DFT results

r²SCAN predicts that intermetallic V3Co7 (space group C2/m) has a shortest distance from V to its first shell of neighbours of 2.393 Å and a longest distance from V to its first shell of neighbours of 2.720 Å.